Within hybrid DFT (HSE06), an Ga3≡N• dangling bond near the SiO<sub>2</sub>/polar GaN interfaces (1.0 Å into the GaN from interface 2, the N face, (000-1), of GaN against SiO2, total charge +1, reaction: N-H + H on an anion → bare N + H2) (remark: one path at one site in one model; not checked against measurements) is found to have an energy of the initial state relative to the neutral dangling bond alone, H2 in the gas and a hole at the valence edge of GaN of -4.91 eV.